First-principles data

According to r²SCAN, hexagonal V2SiO7 (space group P6_3/m, no. 176) has a calculated VBM–CBM gap of 3.21 eV. According to HSE06, CsAs2Se4 (space group P-1) has a calculated VBM–CBM gap of 1.94 eV. According to HSE06, ScCo2BC (space group Cmcm) has a calculated VBM–CBM gap of 0.00 eV. According to HSE06, monoclinic TlH2PO3Se (space group Cm, no. 8) has a calculated VBM–CBM gap of 3.90 eV. According to HSE06, rhombohedral Cs3Y3ZrSe8 (space group R-3m, no. 166) has a calculated VBM–CBM gap of 2.17 eV. According to HSE06, trigonal CsLaMnCl6 (space group P312, no. 149) has a calculated VBM–CBM gap of 5.32 eV. According to HSE06, SrLa2Te4 (space group I-42d) has a calculated VBM–CBM gap of 1.89 eV. According to HSE06, hexagonal PaHTe (space group P-6m2, no. 187) has a calculated VBM–CBM gap of 0.00 eV. According to HSE06, monoclinic NaSnVO5 (space group C2/c, no. 15) has a calculated VBM–CBM gap of 3.82 eV. According to GW (G0W0@r2SCAN), monoclinic YAg(CO3)2 (space group C2/c, no. 15) has a calculated VBM–CBM gap of 6.01 eV. According to r2SCAN+rVV10, Al(HPO4)(H2PO4)·4H2O (space group P21) has a calculated VBM–CBM gap of 6.33 eV. At the HSE06 level, Cs3EuF7 (space group Cm) shows a calculated VBM–CBM gap of 0.83 eV. At the HSE06 level, monoclinic BaAu2GeTe2S2 (space group C2, no. 5) shows a calculated VBM–CBM gap of 1.29 eV. According to HSE06, rhombohedral RaSrSe2 (space group R-3m, no. 166) has a calculated VBM–CBM gap of 2.95 eV. According to r2SCAN+rVV10, TbZrSb (space group I4/mmm) (remark: 4f levels left out) has a calculated VBM–CBM gap of 0.00 eV. At the HSE06 level, monoclinic Cm4TiO4Se4 (space group C2/m, no. 12) shows a calculated VBM–CBM gap of 1.24 eV. At the r²SCAN level, tetragonal ordered Rb0.8K0.2F (space group I4/m, no. 87) shows a calculated VBM–CBM gap of 6.43 eV. According to HSE06, orthorhombic Ag4Cl3F (space group Pmmn, no. 59) has a calculated VBM–CBM gap of 2.24 eV. At the HSE06 level, monoclinic Ni(CH3O2N2)2·2H2O (space group C2/c, no. 15) shows a calculated VBM–CBM gap of 5.85 eV. At the r2SCAN+rVV10 level, monoclinic K2PaSb2Se6 (space group C2/m, no. 12) shows a calculated VBM–CBM gap of 0.78 eV. At the HSE06 level, triclinic Ni2Mn3W(PO4)6 (space group P1, no. 1) shows a calculated VBM–CBM gap of 1.48 eV. According to r²SCAN, BaPd6Sb4 (space group P-6m2) has a calculated VBM–CBM gap of 0.00 eV. At the r2SCAN+U level, Mn3OF5 (space group P-1) shows a calculated VBM–CBM gap of 0.00 eV. At the HSE06 level, RbCuPtCl6 (space group P312) shows a calculated VBM–CBM gap of 1.43 eV.